| compound | case | theory | remark | result |
|---|---|---|---|---|
| Ni_2 on clean Ti-terminated TiN(111) | lowest form found, unreacted with the surface | DFT-PBEsol | the same calculation in r2SCAN+rVV10 missed its lab check; the program warned about an electronic state; the slab's magnetism may be an artefact | energy per atom to break the cluster up completely into isolated adatoms on the surface 0.11 eV; detachment energy of one atom to an isolated adatom 0.22 eV; energy per atom relative to the bulk metal 0.15 eV; binding energy per atom relative to free atoms (positive = bound) 5.31 eV |
| carbon-depositing step CNH* → NH* + C* on silicon-terminated Mo5Si3(110) | - | rev-vdW-DF2 | not checked against measurements | surface reaction energy ΔE, each adsorbate in its own cell -0.58 eV |
| reaction Rh(s) + Zn(C2H5)2(g) → RhZn(s) + 3/2 C(s) + 5/2 CH4(g) | - | r²SCAN+rVV10//rev-vdW-DF2 | this method missed its lab check, putting depositions too far uphill | electronic energy of reaction -3.35 eV; Gibbs free energy of reaction at 200 °C and 1 bar partial pressure of each gas -4.09 eV; Gibbs free energy of reaction at 300 °C and 1 bar partial pressure of each gas -4.23 eV; Gibbs free energy of reaction at 400 °C and 1 bar partial pressure of each gas -4.36 eV |
| monoclinic (P21/c) ZrO2 with N on 1.56% of the anion sites and F on 1.56% of the anion sites | stress-free, Zr32O62NF cell | DFT-r2SCAN | not checked against measurements | mean electronic dielectric constant 4.87 |
| CO adsorbed on hydroxylated monoclinic HfO2(-111), with 2.3 terminal OH and 2.3 bridging OH per nm² | coverage 0.76 per nm², intact | r²SCAN+rVV10 | - | E_def(surface) 0.05 eV; deformation energy of the adsorbate 0.00 eV; interaction term of the adsorption energy, with adsorbate and surface in their deformed geometries -0.68 eV; dispersion component of the adsorption energy from the nonlocal correlation functional -0.15 eV; change in vibrational zero-point energy (ZPE) due to adsorption 0.05 eV; highest harmonic ν̃ of the adsorbate 2227 cm⁻¹ |
| MoCp2 adsorbed on Mo(321) | - | rev-vdW-DF2 | - | minimum Mo-Mo bond length between adsorbate and surface 2.46 Å; nearest-neighbour C_ads–Mo_surf distance 2.26 Å; nearest-neighbour H_ads–Mo_surf distance 2.07 Å; longest intra-adsorbate C-C bond length 1.54 Å; maximum Mo–C bond distance in the adsorbate 2.64 Å; maximum C–H bond distance in the adsorbate 1.15 Å |
| splitting of SiBr2CH3* into CH3* and SiBr2* on the Mo3Si(110) surface with silicon as the outermost layer | - | harmonic transition-state theory on rev-vdW-DF2 | this method missed its lab check on barriers | lg(k_fwd/s⁻¹) at 200 °C -0.6; lg(k_fwd/s⁻¹) at 300 °C 1.7; lg(k_fwd/s⁻¹) at 400 °C 3.3; log10 of the reverse rate coefficient in s⁻¹ per surface site at 300 °C, for unit coverages of the reacting species 4.5 |
| OH-terminated amorphous SiO2 (4.1 OH nm⁻²) | band of the bend of OH bonded to Si (2 modes per cell) at the reacting site after the step O-H* + Si(nPr)(OMe)3 → O-Si(nPr)(OMe)2* + MeOH, 1.5 nm² cell | DFT-PBEsol | not checked against measurements; one small patch, and a learned potential made the glass; the product may have lower forms | absolute IR intensity A per cell (E-field perpendicular to the surface) 37 km/mol |